Computed values

Cl2MoO2 in Cc, nanosheet, 1 ML by rVV10 -> cleaving energy 0.22 J m-2
CoIr2Zn in R3m by PBEsol+DMFT -> largest screened d-shell local moment in the paramagnetic phase 0.856 μ_B, maximum equal-time d-shell moment 1.609 μ_B, quasi-particle mass in units of the bare band mass 1.793